Computed values

crystal, system, method, remark, lower end of the Ta–Ta bond-length range [Å], maximum bond distance r_max(Ta–Ta) [Å], length of the Ta-C bond to the adsorbed species [Å], length of the Ta-Ru bond to the adsorbed species [Å]
pristine Ta(110), "surface Ta atom (bonded to 10 Ta, and to C and Ru of the adsorbate; level with the adsorbate-free surface's top heavy atom; one of 3 alike) beside the adsorbed product of the step Ru(dmbd)(CO)3 → Ru(dmbd)(CO)2* + CO* (dmbd = 2,3-dimethylbutadiene), surface coverage 0.81 nm⁻²", r²SCAN+rVV10, the product may have lower forms, 2.77, 3.48, 2.13, 2.74